DFT results

With PET-OMat-S+D3(BJ) (machine-learned potential), we obtain for a neutral S vacancy (site 3 of 3) in Mg2Zn2S3Se (space group Pm) (32-atom cell, from the pure elements) a formation energy of 3.9 eV.
With r2SCAN, we obtain for a two-dimensional (2D) nanosheet of SSe3SnTi (space group Pm) (2-layer-thick film) a theoretical band gap of 0.0 eV.
Calculations on the (100) surface of CaPt2GeSi (space group P4/nmm) (10.6 Å film) with r2SCAN yield a mean distance to the nearest neighbour of 2.541 Å, a distance between the film's outermost nuclei of 8.960 Å and a shortest distance between two atoms of 2.350 Å.
Calculations on Y2SiSe (space group P4/mmm) with PBEsol yield a density of states within about 0.4 eV of the Fermi level of 0.265 states/eV per atom.
Calculations on Ag4Al3InSe8 (space group C2) with PET-OMat-S (machine-learned potential) yield a transverse speed of sound in a polycrystal of 1.771 km/s and an elastic Debye temperature of 199.8 K.
With PBEsol, we obtain for a neutral missing niobium atom (v_Nb) (site 3 of 3) in Nb5Ta2 (space group I4/mmm) (supercell size: 35 atoms) a density of states within about 0.4 eV of the Fermi level of 1.333 states/eV per atom.
With r²SCAN+SOC, we obtain for a (010)-oriented IrSi2Y2 surface (space group C2/m) (film 8.3 angstroms in thickness) a density of states within about 0.2 eV of the Fermi level of 0.583 states/eV per atom.
With PBEsol, we obtain for a neutral magnesium antisite on the platinum site (Mg_Pt) (next to 4 Mg and 5 Sc) in MgPt2Sc3 (space group Pmc21) (supercell size: 24 atoms) a density of states within about 0.4 eV of the Fermi level of 0.806 states/eV per atom.
With r2SCAN, we obtain for sulfur-site phosphorus (P_S) in Pd3S (space group Cmcm) (12.5% P doping) a density of states within about 0.4 eV of the Fermi level of 0.510 states/eV per atom.
Calculations on GaSn2Y2 (space group C2/m) with PBEsol yield a density of states within about 0.4 eV of the Fermi level of 0.517 states/eV per atom, a shear modulus (Hill average) of 33.75 GPa, a Young's modulus (Hill average) of 87.15 GPa, a Poisson's ratio (Hill average) of 0.291, a longitudinal speed of sound in a polycrystal of 4.190 km/s and a transverse speed of sound in a polycrystal of 2.275 km/s.
With LDA, we obtain for the (101) surface of FeIn2S4 (space group I-42m) (4.9 Å film) a density of states within about 0.2 eV of the Fermi level of 0.676 states/eV per atom, a spin polarisation near the Fermi level of -100 % and a largest spin moment on one atom of 3.000 μB.
Calculations on a (001)-oriented slab of AuIn (thickness ~13 Å, Pd replacing the outermost In atoms) with r2SCAN yield a work function of 4.4 eV.
With HISS, we obtain for a (10-11)-oriented slab of Al7Ta6 (thickness ~13 Å, Si replacing the outermost Al atoms) a density of states within about 0.2 eV of the Fermi level of 0.417 states/eV per atom.
With PET-OMat-S (machine-learned potential), we obtain for neutral interstitial hydrogen (H_i) in Co2Si2U (space group Fmmm) (30-atom cell, μi = μi(pure element)) a formation energy of 0.3 eV.
Calculations on a (11-20)-oriented C2InNb4P surface (space group P-6m2) (film 8.0 angstroms in thickness) with HSE06 (remark: doubtful: it includes the strain energy of another functional's geometry) yield a surface energy of 2.6 J/m2.
With r2SCAN, we obtain for germanium-site arsenic (As_Ge) in Co4Ga3Ge (space group R3) (sublattice concentration 1/4) (remark: doubtful: two programs disagree under PBEsol) a net spin moment of the cell of 11.98 μB.
Calculations on a neutral sulfur antisite on the silver site (S_Ag) in AgCuPS4 (space group I-4) (supercell size: 35 atoms) with r2SCAN yield a mean outward shift of the defect site's first shell of neighbours of 0.002 Å and a largest shift of a host atom of 0.673 Å.
Calculations on Al2As3B3Sb2 (space group Imm2) with PBEsol yield a bulk modulus of 89 GPa.
With LDA, we obtain for Bi substituting for Pd in B2 PdCu (space group Pm-3m) (1 in 16) (remark: doubtful: it includes the strain energy of another functional's geometry) a substitution energy of 0.1 eV.
With LDA, we obtain for a (10-10)-oriented NiSnY surface (space group P-62m) (film 6.2 angstroms in thickness) a work function of 3.5 eV.
Calculations on ordered Ta0.375Nb0.625P (space group Amm2) with Hartree-Fock yield a theoretical widest gap near the Fermi level of 3.221 eV and a theoretical gap between filled and empty levels of 3.221 eV.
Calculations on sulfur-site selenium (Se_S) (next to 1 Cu and 2 Pt) in lisiguangite (BiCuPtS3) (sublattice concentration 1/24) with MACE-MPA-0+D3(BJ) (machine-learned potential) yield a substitution energy of 0.4 eV.
Calculations on palladium-site gold (Au_Pd) in PdPtSi (space group Pnma) (sublattice concentration 1/8) with r2SCAN yield a lattice constant a of 6.521 Å, a lattice constant b of 3.742 Å, a lattice constant c of 7.199 Å, a mean distance from the doped site to its 13 nearest neighbours of 2.877 Å and a change in volume per atom of 0.928 %.
With HSE06, we obtain for MgCdS2 (space group R3m) a volume of 24 Å³/atom.
With rVV10, we obtain for a neutral Hf vacancy (site 2 of 2) in Hf3PtSe8 (space group P-3m1) (36-atom cell, from the pure elements) a formation energy of 6.7 eV.
Calculations on a (11-20)-oriented BrHSSr surface (space group P63mc) (film 4.7 angstroms in thickness) with HSE06 yield an ionization potential of 7.1 eV.
Calculations on IrLa4SSe2 (space group P2/m) with HSE06 yield a density of states within about 0.4 eV of the Fermi level of 0.454 states/eV per atom.
With PBEsol, we obtain for niobium-site titanium (Ti_Nb) in InNbPt6 (space group P4/mmm) (sublattice concentration 1/4) a substitution energy of -1.0 eV.
With rev-vdW-DF2, we obtain for a sheet of YZnPS (space group R-3m) (2 layers) (remark: doubtful: the cell isn't fully relaxed) a cleavage energy of 0.3 J/m2.
With PET-OMAD-S (machine-learned potential), we obtain for a neutral missing indium atom (v_In) (site 6 of 6) in AsIn3N2 (space group Cm) (36-atom cell, μi = μi(pure element)) a formation energy of 1.4 eV.
Calculations on a (10-10)-oriented Ge2Pd3SiTi3 surface (space group P-62m) (film 11.3 angstroms in thickness) with HSEsol yield a theoretical band gap of 0.0 eV.
With PBEsol, we obtain for AlAsB2P2 (space group I-4m2) (remark: doubtful) an electron effective mass of 0.38 m_e.